Crystal; Symmetry; Case; Functional; ΔE_sub [eV]
TaRuSb; F-43m; Mn substituting for Ru, 1 in 8; GGA-PBE; 1.01